Calculations on LaFeBeB (Pc, No. 7) (no spin) with r2SCAN+rVV10 yield a ρ of 6.24 g/cc, a cohesive energy of 4.82 eV atom⁻¹ and a density of states at the Fermi energy of 0.628 per eV per atom.
With r2SCAN, we obtain for LaPdGe (I41md, No. 109) a ρ of 7.60 g/cc, a signed distance to the hull of all other phases (positive above) of 7 meV atom⁻¹, a cohesive energy of 4.98 eV atom⁻¹ and a density of states at the Fermi energy of 0.55 per eV per atom.
With r2SCAN+rVV10, we obtain for Hf6CoTe2 (P-62m, No. 189) a ρ of 12.73 g/cc, a signed distance to the hull of all other phases (positive above) of -14 meV atom⁻¹, a cohesive energy of 6.07 eV atom⁻¹ and a density of states at the Fermi energy of 0.49 per eV per atom.
With r2SCAN+rVV10, we obtain for TlInBr2 (Fm-3m, No. 225) a ρ of 6.52 g/cc, a signed distance to the hull of all other phases (positive above) of 25 meV atom⁻¹ and a cohesive energy of 2.81 eV atom⁻¹.
Calculations on Na3Y(BO3)2 (P212121, No. 19) with r2SCAN yield a ρ of 3.11 g/cc, a signed distance to the hull of all other phases (positive above) of 8 meV atom⁻¹ and a cohesive energy of 5.75 eV atom⁻¹.
With r2SCAN+rVV10, we obtain for Tl5S2I (I4/mcm, No. 140) a ρ of 8.25 g/cc, a signed distance to the hull of all other phases (positive above) of 18 meV atom⁻¹ and a cohesive energy of 2.90 eV atom⁻¹.
Calculations on Na3PbSb3Te7 (R3, No. 146) with r2SCAN+rVV10 yield a ρ of 5.77 g/cc, a signed distance to the hull of all other phases (positive above) of 5 meV atom⁻¹ and a cohesive energy of 2.84 eV atom⁻¹.
Calculations on V4AuAlC2 (P-6m2, No. 187) with r2SCAN yield a ρ of 7.74 g/cc, a cohesive energy of 5.63 eV atom⁻¹ and a density of states at the Fermi energy of 0.48 per eV per atom.
Calculations on HfIrGe (Pnma) with r2SCAN yield a ρ of 14.97 g/cc, a signed distance to the hull of all other phases (positive above) of -80 meV atom⁻¹, a cohesive energy of 6.71 eV atom⁻¹ and a density of states at the Fermi energy of 0.61 per eV per atom.
With r2SCAN+U, we obtain for Ni3FeO4 (C2/m, No. 12) a ρ of 6.52 g/cc and a signed distance to the hull of all other phases (positive above) of 37 meV atom⁻¹.
With r2SCAN, we obtain for LiGeBr3 (P1, No. 1) a ρ of 3.59 g/cc, a signed distance to the hull of all other phases (positive above) of 33 meV atom⁻¹ and a cohesive energy of 2.91 eV atom⁻¹.
Calculations on RhF3 (R-3c, No. 167) with r2SCAN yield a ρ of 5.65 g/cc and a signed distance to the hull of all other phases (positive above) of -272 meV atom⁻¹.